Simulation summary

Compound, System, Method, Remark, Result
Zn2SnO4 (P4122) with Ta on 25% of the Sn sites (3.1×10²¹ cm⁻³), "periodic array of neutral dopants, at the undoped r2SCAN lattice, no spin-orbit coupling", LAK on r²SCAN geometries, not checked against measurements, spectral weight kept by the unfolded band (at the Fermi surface) 60 %; share of the band on Ta (at the Fermi surface) 21 %; share of the band on the replaced atom before doping (at the Fermi surface) 5.7 %
ZnTe (F-43m) with 6.25% of the Zn atoms replaced by Cu (1.1×10²¹ cm⁻³), "neutral dopants in a periodic supercell, lattice constants fixed at the undoped r2SCAN+rVV10 values, without SOC", TASK on r²SCAN geometries, not checked against measurements, spectral weight kept by the unfolded band (at the Fermi surface) 63 %; share of the band on Cu (at the Fermi surface) 23 %; share of the band on the replaced atom before doping (at the Fermi surface) 1.1 %
heavily iodine-doped β-Ga₂O₃ (C2/m) with dopants occupying 5.56% of the oxygen sites (3.2×10²¹ atoms/cm³), "periodic array of neutral dopants, site next to 3 Ga (1 tetrahedral), undoped r2SCAN lattice, no SOC", TASK on r²SCAN geometries, not checked against measurements, spectral weight kept by the unfolded band (at the Fermi surface) 60 %; share of the band on I (at the Fermi surface) 1.9 %; share of the band on the replaced atom before doping (at the Fermi surface) 3.0 %
cadmium-doped AlAs (F-43m) with a dopant concentration of 6.8×10²⁰ atoms/cm³ (3.12% of the aluminum replaced), "periodically doped with neutral impurities, r2SCAN cell parameters from before doping, excluding SOC", r2SCAN, not checked against measurements, spectral weight kept by the unfolded band (at the Fermi surface) 68 %; share of the band on Cd (at the Fermi surface) 6.5 %; share of the band on the replaced atom before doping (at the Fermi surface) 0.5 %